Q: What does transition-state theory on optB88-vdW//r2SCAN+rVV10 give for the reaction [C4H9S]* + Si(NCO)4 → NCO* + [C4H9S]Si(NCO)3 at a full inhibitor layer of butanethiol (bound by BuSH → C4H9S* + ½ H2; 5.9 per nm²) on Mo (110), bare (1.54 nm² surface unit cell, gas-phase pressure of 10 Pa) (remark: not checked against measurements; with estimated vibrations)?
A: The Arrhenius desorption energy E_des of the gaseous product, T = 250 °C is 1.25 eV and the log10 of the desorption rate constant of the gaseous product in s⁻¹ at 250 °C is 12.7.

Q: What does transition-state theory on HSE06-D3(BJ)//r2SCAN+rVV10 give for the reaction F* + HfCl4 → Cl* + HfFCl3 on amorphous HfO2 surface with 6.7 F atoms per nm² (1.19 nm² surface unit cell, gas-phase pressure of 10 Pa) (remark: not checked against measurements; one patch of a glass that a learned potential made; the slab has a lower form)?
A: The Arrhenius desorption energy E_des of the gaseous product, T = 250 °C is 1.83 eV and the log10 of the desorption rate constant of the gaseous product in s⁻¹ at 250 °C is 0.6.

Task: estimate the transition-state theory on ωB97M-V//r2SCAN+rVV10 result for the reaction N-H* + Mn(iPr-amd)2 → N-Mn(iPr-amd)* + HiPr-amd (Mn(iPr-amd)2 = bis(N,N'-diisopropylacetamidinato)manganese) on amorphous Si3N4 with surface densities of 4.3 NH2 and 4.3 NH per nm² (2.33 nm² surface unit cell, gas-phase pressure of 10 Pa) (remark: not checked against measurements; its edge-sharing tetrahedra may be unusually reactive; one patch of a glass that a learned potential made; the slab has a lower form).
Answer: Arrhenius desorption energy E_des of the gaseous product, T = 250 °C 1.28 eV and log10 of the desorption rate constant of the gaseous product in s⁻¹ at 250 °C 7.5

Q: What does transition-state theory on ωB97M-V//r2SCAN+rVV10 give for the reaction O-H* + Mn(iPr-amd)2 → O-Mn(iPr-amd)* + HiPr-amd (Mn(iPr-amd)2 = bis(N,N'-diisopropylacetamidinato)manganese) on amorphous SiO2 with 4.1×10¹⁴ OH/cm² (1.45 nm² surface unit cell, gas-phase pressure of 10 Pa) (remark: not checked against measurements; an upper limit; one patch of a glass that a learned potential made; the slab has a lower form)?
A: The Arrhenius desorption energy E_des of the gaseous product, T = 250 °C is 1.79 eV and the log10 of the desorption rate constant of the gaseous product in s⁻¹ at 250 °C is 2.6.